formula & symmetry & system & functional & ΔE$_f$ [eV/atom] \\
\hline
cesium scandium selenide CsSc$_4$Se$_6$ & No. 25 & - & DFT (r2SCAN) & -1.93 \\
Cs$_{16}$Ag$_7$Bi$_8$InBr$_{48}$ & No. 225 & - & HSEsol & -1.24 \\
uranium zirconium carbide U$_{16}$Zr$_{16}$C$_{31}$ & No. 160 & nonmagnetic calculation & DFT (r2SCAN) & -0.61 \\
InBrF$_2$ & No. 74 & - & r2SCAN+rVV10 & -2.12 \\